Calculated properties

At the r²SCAN+rVV10 level, Ca₆LaTe₈ [Fm3̄m] shows an E_F-referenced center of mass of the occupied Te 5p partial DOS of -1.38 eV.
According to r²SCAN+rVV10, Y₈SiTe₄Se₃ [R3̄m] has an E_F-referenced center of mass of the occupied Te 5p partial DOS of -4.18 eV, a Se 4p electron count per atom (filled states) of 4.6 and an E_F-referenced center of mass of the occupied Se 4p partial DOS of -5.25 eV.
At the r²SCAN level, Y₂Ni₃CuP₄ [P4̄m2] shows an E_F-referenced center of mass of the occupied P 3p partial DOS of -4.88 eV.
According to r²SCAN+rVV10, Y4Bi3Sb [P2/c] has an E_F-referenced center of mass of the occupied Sb 5s partial DOS of -9.31 eV, a Sb 5p electron count per atom (filled states) of 3.9 and an E_F-referenced center of mass of the occupied Sb 5p partial DOS of -2.45 eV.
According to r²SCAN+rVV10, CaIn₆Bi₂ [C2/m] has an E_F-referenced center of mass of the occupied Bi 6p partial DOS of -2.41 eV.
According to r²SCAN+rVV10, MnHf₃Te₈ [R3̄m] has an E_F-referenced center of mass of the occupied Te 5p partial DOS of -2.53 eV.
According to r²SCAN, Yb₂Cr₂C₃ [C2/m] has an E_F-referenced center of mass of the occupied C 2p partial DOS of -3.59 eV.
According to r²SCAN+rVV10, In₇Bi₅ [Cm] has an E_F-referenced center of mass of the occupied Bi 6p partial DOS of -2.74 eV.
At the r²SCAN+rVV10 level, LiYbBi [P6₃mc] shows an E_F-referenced center of mass of the occupied Bi 6p partial DOS of -2.94 eV.
At the r²SCAN level, EuNi₅As₃ [Cmcm] shows an E_F-referenced center of mass of the occupied As 4s partial DOS of -12.44 eV, an As 4p electron count per atom (filled states) of 3.8 and an E_F-referenced center of mass of the occupied As 4p partial DOS of -4.81 eV.
At the r²SCAN level, Zr₄AuC₂As [P6̄m2] shows an E_F-referenced center of mass of the occupied As 4s partial DOS of -11.03 eV, an As 4p electron count per atom (filled states) of 3.8 and an E_F-referenced center of mass of the occupied As 4p partial DOS of -3.00 eV.
According to r²SCAN, Ca₂Ni₄InAs₃ [P4̄m2] has an E_F-referenced center of mass of the occupied As 4s partial DOS of -11.82 eV, an As 4p electron count per atom (filled states) of 4.1 and an E_F-referenced center of mass of the occupied As 4p partial DOS of -4.09 eV.
According to r²SCAN+rVV10, TlCu₃Te₃ [R3̄] has an E_F-referenced center of mass of the occupied Te 5s partial DOS of -11.55 eV, a Te 5p electron count per atom (filled states) of 4.5 and an E_F-referenced center of mass of the occupied Te 5p partial DOS of -3.06 eV.
At the r²SCAN+rVV10 level, Ba₂MnAlTe₅ [Cmc2₁] shows an E_F-referenced center of mass of the occupied Te 5s partial DOS of -10.45 eV, a Te 5p electron count per atom (filled states) of 4.9 and an E_F-referenced center of mass of the occupied Te 5p partial DOS of -1.92 eV.
According to r²SCAN, Ag₅SbSe₅ [C2/m] has an E_F-referenced center of mass of the occupied Se 4p partial DOS of -3.21 eV.
At the r²SCAN level, La2Fe2Ge2C [C2/m] shows an E_F-referenced center of mass of the occupied Ge 4s partial DOS of -8.73 eV, a Ge 4p electron count per atom (filled states) of 3.0, an E_F-referenced center of mass of the occupied Ge 4p partial DOS of -2.58 eV, a C 2p electron count per atom (filled states) of 3.2 and an E_F-referenced center of mass of the occupied C 2p partial DOS of -3.33 eV.
According to r²SCAN+rVV10, La₅IrS₄ [I4/mmm] has an E_F-referenced center of mass of the occupied S 3p partial DOS of -4.54 eV.
At the r²SCAN+rVV10 level, Y₆PtAs₂Te₃ [C2/m] shows an E_F-referenced center of mass of the occupied As 4p partial DOS of -3.12 eV, a Te 5s electron count per atom (filled states) of 1.6, an E_F-referenced center of mass of the occupied Te 5s partial DOS of -12.28 eV, a Te 5p electron count per atom (filled states) of 4.6 and an E_F-referenced center of mass of the occupied Te 5p partial DOS of -3.89 eV.
At the r²SCAN+rVV10 level, InTi₄Te₈ [R3̄m] shows an E_F-referenced center of mass of the occupied Te 5s partial DOS of -11.45 eV, a Te 5p electron count per atom (filled states) of 4.4 and an E_F-referenced center of mass of the occupied Te 5p partial DOS of -3.04 eV.
At the r²SCAN level, Y₄AsSe₃ [I4/mmm] shows an E_F-referenced center of mass of the occupied Se 4p partial DOS of -5.22 eV.
According to r²SCAN+rVV10, MnTeS₄ [P2/m] has an E_F-referenced center of mass of the occupied S 3p partial DOS of -3.61 eV.
According to r²SCAN, CaHfAsP [R3m] has an E_F-referenced center of mass of the occupied P 3p partial DOS of -2.75 eV.
According to r²SCAN, Y₈C₄Bi [C2/m] has an E_F-referenced center of mass of the occupied Bi 6p partial DOS of -2.70 eV.
At the r²SCAN+rVV10 level, Ba₇Ga₄As₉ [Pmmn] shows an E_F-referenced center of mass of the occupied As 4s partial DOS of -10.03 eV, an As 4p electron count per atom (filled states) of 4.3 and an E_F-referenced center of mass of the occupied As 4p partial DOS of -1.89 eV.
At the r²SCAN+rVV10 level, SnBi2As3 [I4/mmm] shows an E_F-referenced center of mass of the occupied Bi 6p partial DOS of -3.86 eV, an As 4s electron count per atom (filled states) of 1.7, an E_F-referenced center of mass of the occupied As 4s partial DOS of -10.66 eV, an As 4p electron count per atom (filled states) of 3.6 and an E_F-referenced center of mass of the occupied As 4p partial DOS of -2.93 eV.
At the r²SCAN level, MgMnSnS₄ [Imma] shows an E_F-referenced center of mass of the occupied S 3p partial DOS of -3.40 eV.
According to r²SCAN+rVV10, SrLa2As2 [P4/mbm] has an E_F-referenced center of mass of the occupied As 4p partial DOS of -2.49 eV.
At the r²SCAN+rVV10 level, AlSnSe [R3̄m] shows an E_F-referenced center of mass of the occupied Se 4p partial DOS of -4.92 eV.
According to r²SCAN+rVV10, SrIn2As [Amm2] has an E_F-referenced center of mass of the occupied As 4p partial DOS of -2.48 eV.
At the r²SCAN level, SrLaNi₂As₂ [P3̄m1] shows an E_F-referenced center of mass of the occupied As 4s partial DOS of -10.99 eV, an As 4p electron count per atom (filled states) of 4.2 and an E_F-referenced center of mass of the occupied As 4p partial DOS of -3.09 eV.
According to r²SCAN, RaCuAmS₃ [Cmcm] has an E_F-referenced center of mass of the occupied S 3p partial DOS of -3.08 eV.
At the r²SCAN level, Y₆SbP₃Se₂ [C2/m] shows an E_F-referenced center of mass of the occupied P 3p partial DOS of -3.30 eV, a Se 4p electron count per atom (filled states) of 4.7 and an E_F-referenced center of mass of the occupied Se 4p partial DOS of -4.55 eV.